| crystal | symmetry | case | functional | remark | result |
|---|---|---|---|---|---|
| clean (010) face of orthorhombic NiSi (Pnma, shortest axis b) | - | surface Ni atom (bonded to H and 4 Si, and to Si of the adsorbate; 0.2 Å above the adsorbate-free surface's top heavy atom; one of 2 alike) beside intact adsorbed Si2H6, adsorbed at a surface density of 0.89 × 10¹⁴ per cm² | r2SCAN on r2SCAN+rVV10 geometries | the thin slab distorts; the surface is metastable, as it has a lower form; at best metastable, as a reacted form is lower | ground-state partial charge on Ni from Bader analysis -0.47 e; final-state Bader charge of Ni, including the core-hole charge -0.07 e |
| bare W(110) | - | butanal adsorbed, 1.13 nm² cell | r2SCAN+rVV10 | - | change in the surface-normal dipole moment per cell on adsorption, positive if its positive end is on the vacuum side 0.46 e Å; work function change ΔΦ on adsorption -0.74 eV; shift in the adsorption energy due to zero-point vibrations -0.03 eV; ΔS$_{ads}$ (harmonic, 250 °C, 1 bar) -202 J/(mol K) |
| Ge(100)-(2×1) with 0.5 ML OH and 0.5 ML H (one of each on every dimer, OH all on one side of the row) | - | band of the C-H stretch of CH2 bonded to C and N (mixed with the symmetric C-H stretch of CH3 bonded to N; the lower in wavenumber of 2 such; one mode per cell) at the reacting site after the step O-H* + Hf(NEtMe)4 → O-Hf(NEtMe)3* + HNEtMe, 1.3 nm² per periodic cell | r2SCAN+rVV10 | the product may have lower forms | ω$_{harm}$ 2938 cm^-1; anharmonicity-corrected wavenumber (Morse model) 2804 cm^-1 |
| zinc-blende gallium(III) antimonide | F$\bar{4}$3m | Ga-site Y | r2SCAN+rVV10 with HSE06 band edges | - | stable dopant charge state q (the only one) 0.00 e |
| F-doped Σ3 (111)[1$\bar{1}$0] symmetric tilt grain boundary in bcc Mo | - | Γ = 1/0.69 atoms/nm² | r2SCAN | only its sign was checked against measurements | Rice-Wang embrittlement energy per solute atom, signed negative for embrittlers and positive for cohesion enhancers, solute not redistributed after cleavage -3.02 eV; W$_{sep}$(segregated) − W$_{sep}$(clean), as-cleaved solute position -0.70 J m-2 |
| amorphous HfO2 on amorphous In3GaZn2O8 | - | model's 2 O atoms bonded to two Hf and one Ga in the amorphous HfO2 in a stack | PBEsol on HSE06 geometries | atoms' shifts narrowly missed their lab check; one small model of the interface; includes this model's interface dipole | site-averaged O 1s XPS binding energy shift from the mean peak position inside the amorphous In$_{3}$GaZn$_{2}$O$_{8}$ (initial-state approximation) -0.03 eV; lowest initial-state contribution to the oxygen 1s chemical shift from the mean peak position inside the amorphous In$_{3}$GaZn$_{2}$O$_{8}$ -0.20 eV; highest initial-state O 1s binding energy shift with respect to the average inside the a-In$_{3}$GaZn$_{2}$O$_{8}$ 0.14 eV |
| HF adsorbate on the clean (111) surface of iridium | - | molecular adsorption, coverage 0.98 nm⁻² | r2SCAN+rVV10 | - | q$_{ads}$ (Bader, net) -0.03 e; adsorbate-induced work-function shift, Δφ 0.07 eV |
| ordered InAs$_{0.25}$P$_{0.75}$ | P$\bar{4}$3m | P-site Cl, alloy with an ordered atomic arrangement | DD-RSH-CAM | a further charge may be stable | highest thermodynamically stable charge state 2 e; lowest stable defect charge state 0.00 e |
| (2×2)-O/Ru(0001) (0.25 ML, hcp hollow) | - | surface Ru atom (bonded to O and 9 Ru, and to In of the adsorbate; 1.2 Å below the adsorbate-free surface's top heavy atom; one of 3 alike) beside reacted InCl3 (split into In (on Ru) and 3 × Cl (on Ru)), adsorbed at a surface density of 0.99 × 10¹⁴ per cm² | r2SCAN on r2SCAN+rVV10 geometries | other products may be lower | ground-state partial charge on Ru from Bader analysis 0.23 e; final-state Bader charge of Ru, including the core-hole charge -0.09 e |
| reaction [Cu(H$_{2}$O)$_{6}$]²⁺ + C$_{7}$H$_{5}$O$_{2}$⁻ ⇌ [Cu(C$_{7}$H$_{5}$O$_{2}$)(H$_{2}$O)$_{5}$]⁺ + H$_{2}$O in aqueous solution | - | ligand, in any protonation state: benzoate | ωB97M-V/SMD//B3LYP-D4 with no outer waters | this method missed its lab check; the method's mean absolute error on like measurements is 8.1 log units | log stability constant (log₁₀ K) at 25 °C 9.1; standard reaction Gibbs energy at 25 °C -51.7 kJ/mol |
| monoclinic hafnium(IV) oxide | P2$_{1}$/c | O-site As, substitutional on Wyckoff letter e (multiplicity 4), CN(Hf) = 3, CN(O) = 1, overall mean neighbour distance 2.19 Å | r2SCAN | - | nearest-neighbor As-O distance (charge state +5) 1.79 angstrom; Δr(As) from the lattice site, q = +5 1.89 angstrom; nearest-neighbor As-O distance (charge state +3) 1.84 angstrom; Δr(As) from the lattice site, q = +3 1.32 angstrom; nearest-neighbor As-O distance (charge state +2) 1.95 angstrom; Δr(As) from the lattice site, q = +2 1.52 angstrom |
| SiH$_{4}$* on Si-terminated NiSi$_{2}$(111) | - | - | optB88-vdW//rev-vdW-DF2 | the same calculation in rev-vdW-DF2 missed its lab check on binding energies | harmonic-oscillator adsorption free energy at 10 Pa, 200 °C 0.68 eV; harmonic-oscillator adsorption free energy at 10 Pa, 300 °C 0.86 eV; harmonic-oscillator adsorption free energy at 10 Pa, 400 °C 1.04 eV |